Computed values

Compound & System & Functional & Remark & Excess energy per unit surface area vs. the bulk and free H$_2$ molecules [J m⁻²] \\
\hline
2H-elemental silicon & (10$\bar{1}$0) slab, 16.7 Å thick hydrogen-passivated film & DFT (LDA) & doubtful: it includes the strain energy of another functional's geometry & 0.015 \\